Computed values

compound & symmetry & case & functional & remark & result \\
\hline
gas-phase protolytic release of EtCpH from (EtCp)Rh(CO)2 by HCl, leaving RhCl(CO)$_2$ & - & EtCpH: 1-ethylcyclopentadiene & transition-state theory with Eckart tunneling on PW6B95-D3(BJ)//ωB97X-D3(BJ) & the same calculation in ωB97M-V missed its lab check on rates & common logarithm of the high-pressure limiting rate coefficient in cm³ molecule⁻¹ s⁻¹ at 100 °C -27.0; common logarithm of the high-pressure limiting rate coefficient in cm³ molecule⁻¹ s⁻¹ at 200 °C -24.1; common logarithm of the high-pressure limiting rate coefficient in cm³ molecule⁻¹ s⁻¹ at 300 °C -22.3; common logarithm of the high-pressure limiting rate coefficient in cm³ molecule⁻¹ s⁻¹ at 400 °C -20.9 \\
a free-standing (010) film of 6 cation layers cut from polar orthorhombic (Pca21) ZrO2 & - & polar axis c, 2×1 cell, bare, doped with 1 Al for Zr and 1 interstitial H per 54 Å² cell, dopants in the second cation layer & r²SCAN on r²SCAN+rVV10 geometries & the same calculation in r2SCAN+rVV10 missed its lab check & Al segregation energy with respect to the middle of the slab (negative values favor segregation) -0.701 eV per Al \\
zirconium silicate & #141 & pair made of an O monovacancy and a F-on-O substitution, charge 0, spin 1/2, about Cs symmetry, nucleus: Zr with 6 O at 2.11 to 2.27 Å and 1 F at 2.28 Å, 3.07 Å from the atom with the most spin & r²SCAN on HSE06 geometries & not checked against measurements; this charge is never the stable one & C$_Q$(⁹¹Zr) -31.6 MHz \\
the aqueous reaction HF + SiF3(SiH(SiH3)2) → SiF4 + SiH2(SiH3)2 & - & undissociated molecules at 1 mol/L in pure water, no explicit solvent & PBE0-D3(BJ)/SMD//B3LYP-D4 & checked against only a few measurements; the continuum hydrates HF too weakly & free energy of reaction ΔG$_r$ (T = 25 °C) -105.1 kJ/mol \\
non-crystalline Si$_3$N$_4$ with surface concentrations [NH$_2$] = 4.3 nm⁻² and [NH] = 4.3 nm⁻² & - & etch step (*N)2SiF2 + HF(g) + H2O(g) → (*N)SiF3 + *NH + H2O(g) (HF breaking the Si-N back bond, with H2O as the proton's relay; once the site has reacted with 1 HF), at the Si that starts bonded to F at 1.59, F at 1.61, N at 1.73 and N at 1.75 Å, whose 1.73 Å bond breaks, 1.16 nm² cell & HSE06-D3(BJ)//r²SCAN+rVV10 & not checked against measurements; a proton is already shared or passed in the adsorbed state; one patch of a glass that a learned potential made; one site of one small amorphous model; the surface is metastable, as it has a lower form & combined adsorption energy E$_{ads}$ of both molecules in the pre-reaction complex (negative if favourable) -1.20 eV \\
adsorbed hexafluoro-1,3-butadiene on a bare Ta(110) surface & - & coverage 0.81 per nm², intact & r²SCAN+rVV10 & at best metastable, as a reacted form is lower in r2SCAN+rVV10 & shortest F_ads–Ta_surf bond distance 2.54 Å; maximum adsorption-induced C–F bond length change 0.029 Å \\
MoOCl$_3$* dissociation to MoCl$_3$* + O* on B/Mo(110) with 23.2 B atoms/nm² & - & 1.12 nm² cell & harmonic transition-state theory on optB88-vdW//rev-vdW-DF2 & the same calculation in rev-vdW-DF2 missed its lab check on clean surfaces' barriers; the barrier may be too high, as the path starts above the reactants' lowest state; may be too fast, as any rise to the separated fragments isn't counted & log10 of the forward rate constant in s⁻¹ at 200 °C 3.1; log10 of the forward rate constant in s⁻¹ at 300 °C 5.0; log10 of the forward rate constant in s⁻¹ at 400 °C 6.3; log10 of the reaction probability per gas-surface collision at 300 °C 0.0 \\
amorphous ternary oxide containing indium and zinc in a mole ratio of 1 to 1 & - & O atom (neighbours Zn at 2.04 Å (which has 5 O), In at 2.11 Å (6 O), In at 2.18 Å (3 O), In at 2.23 Å (6 O); 3.4 Å from the defect) at an O vacancy (charge 0; the missing O was bonded to 2 In and 2 Zn; nearest metals In at 1.4 Å, Zn at 1.7 Å, In at 2.6 Å, Zn at 2.7 Å and Zn at 3.0 Å), 1 eV broadening, energy scale calibrated to ZnO's measured peak & LAK with a full core hole on r²SCAN geometries & such values missed their lab check; a learned potential made the glass; it may ionize in a larger cell & O K-edge absorption onset at a cross section of 0.25 Mb 531.72 eV; O K-edge XAS intensity-weighted average energy (IWAE, 528–548 eV) 538.53 eV; O K-edge XAS peak position (1st of 2 peaks) 533.8 eV; energy of the 2nd of 2 maxima in the oxygen K-edge X-ray absorption spectrum 539.1 eV \\
RhCl(PF3)2(a) → RhCl(PF3)(a) + PF3(a) on Rh(211) precovered with 7.9 × 10¹⁴ NH/cm² & - & supercell area of 1.78 nm² & harmonic transition-state theory on rev-vdW-DF2 & this method missed its lab check on clean surfaces' barriers; the saddle has no imaginary mode on a rigid slab; may be too fast, as any rise to the separated fragments isn't counted & log10 of the probability of reaction per impinging gas molecule at 300 °C, provided the layer does not block it 0.0 \\
dimer-reconstructed Si(100)-(2×1) surface with each dimer atom capped by one Cl & - & etch step (*Si)2(*SiCl)GeCl + Cl(g) → (*Si)(*SiCl)GeCl2 + *Si• (Cl• breaking the Ge-Si back bond, from the Ge side; Ge in place of the reacting Si atom), 1.18 nm² cell & rev-vdW-DF2//r²SCAN+rVV10 & not checked against measurements; without the halogen atom's spin-orbit coupling & adsorption energy before reaction (negative if bound) -0.44 eV; E(product) − E(separated reactants) -1.23 eV \\
amorphous In-Ga-Zn oxide (In:Ga:Zn = 1:1:2) & - & O atom (bonded to 1 In, 1 Ga and 1 Zn; 3.13 Å from the defect) at interstitial H (charge -1; as H on metal; nearest metals Zn at 1.7 Å, In at 2.0 Å, In at 2.8 Å, Zn at 3.1 Å and Ga at 3.4 Å) & LAK on r²SCAN geometries & such values missed their lab check; a learned potential made the glass; usually not the lowest form at this charge & nuclear quadrupole coupling constant C_Q of ¹⁷O 4.78 MHz \\
IrCl3(a) → IrCl2(a) + Cl(a) on the Ir(111) surface with a preadsorbed boron density of 21.3 atoms/nm² & - & supercell area of 1.03 nm² & harmonic transition-state theory on r²SCAN+rVV10//rev-vdW-DF2 & the same calculation in rev-vdW-DF2 missed its lab check on clean surfaces' barriers; the barrier may be too high, as the path starts above the reactants' lowest state; the saddle has no imaginary mode on a rigid slab; the surface itself rearranges; the search may have missed a lower arrangement of the layer; may be too fast, as any rise to the separated fragments isn't counted & log10 of the reaction probability per gas-surface collision at 300 °C 0.0 \\